TaPd₂Pt [I4/mmm] was studied in r2SCAN meta-GGA, where its tantalum 5d density of states at the Fermi energy per eV per tantalum atom equals 0.71, its palladium 4d density of states at the Fermi energy per eV per palladium atom equals 0.13 and its platinum 5d density of states at the Fermi energy per eV per platinum atom equals 0.20.